{"formula": "oxygen vacancy with 2 incorporated hydrogen atoms near the interface of monoclinic HfO2(001) on amorphous SiO2", "case": "5.9 Å into the monoclinic HfO2 from interface 1", "xc": "HISS", "remark": "one site in one model; a metastable level in HSE06; the passivant doesn't stay bonded at the defect; its depth differs with its charge; the same calculation in HSE06 missed its lab check", "E(+3/+2) − E_v, m-HfO2 [eV]": 0.45}